crystal  system  method  average Al–N bond length [Å]  average Al–C bond length [Å]  closest intermolecular N···H contact [Å]  closest intermolecular N···N contact [Å]  closest intermolecular H···H contact [Å]  closest intermolecular Al···N contact [Å]
solid Al2(tBu)4(N2H4)(N2H2)  2 formula units per primitive cell of the C2/c molecular crystal  rev-vdW-DF2  1.970  2.009  1.91  2.86  2.18  4.35